[PBE+D3(BJ)] monoclinic YInTe2Cl2 [Pc, No. 7], freestanding sheet, 1 layer thick (remark: doubtful): IP = 5.7 eV